## clean Pt(111) surface after uptake of 1.2 I atoms/nm², 0.80 nm² cell
r²SCAN+rVV10 results
remark: from a provisional projection; r2SCAN+rVV10's magnetism here may be an artefact
mean ICOHP of the intact Pt–Pt back bonds before modification, for surface Pt bonded to 1 I of the added atoms: -1.08 eV
back-bond strength as mean ICOHP after modification, intact Pt–Pt bonds of surface Pt bonded to 1 added I: -1.00 eV